{"formula": "coincidence interface of Rh(111) with β-Si3N4(0001)", "case": "25:3 heterointerface supercell, azimuthal angle 30°, misfit strain of 2% and 2% accommodated in Si3N4", "xc": "DFT (r2SCAN)", "remark": "an idealized interface", "lowest formation energy of an interfacial Rh vacancy (against bulk Rh) [eV]": 0.78, "lowest formation energy of an interfacial Rh interstitial (against bulk Rh) [eV]": 1.30}
{"formula": "coherent interface of Rh(111) with Ru(0001)", "case": "1:1 coincidence cell, rotation angle 0°, Ru strained by -0.6% and -0.6%", "xc": "DFT (r2SCAN)", "remark": "an idealized interface", "lowest formation energy of an interfacial Rh vacancy (against bulk Rh) [eV]": 1.78, "lowest formation energy of an interfacial Rh interstitial (against bulk Rh) [eV]": 6.50}
{"formula": "the coincidence interface of Rh(111) with N-terminated TiN(111)", "case": "matched at 16:13 surface cells, rotated by 13.9°, TiN strained by -0.4% and -0.4%", "xc": "DFT (r2SCAN)", "remark": "an idealized interface", "lowest formation energy of an interfacial Rh vacancy (against bulk Rh) [eV]": 0.42, "lowest formation energy of an interfacial Rh interstitial (against bulk Rh) [eV]": 4.10}